When C22H24N2NiO8 (P-1) is calculated with r2SCAN+rVV10, the elastic constant (C24) is -3.6 GPa, the elastic constant (C25) is 9.2 GPa, the elastic constant (C26) is -5.2 GPa, the elastic constant (C34) is -18.1 GPa, the elastic constant (C35) is 40.8 GPa and the elastic constant (C36) is -15.3 GPa.

We ran hybrid DFT (HSE06) on tetragonal Na2PmYF8 (I-4m2, tetragonal) (remark: 4f levels left out) and found that its calculated band gap is 9.18 eV.

When rhombohedral K3Au3Sb2 (R-3m, rhombohedral) is calculated with r2SCAN+rVV10, the hole mass (in the ab plane) is 0.62 m_e and the hole mass (along c) is 0.42 m_e.

When orthorhombic LaInAl (Pnma, orthorhombic) is calculated with DFT (r2SCAN), the nearest neighbours (In–Al) is 2.80 Å and the nearest neighbours (La–Al) is 3.37 Å.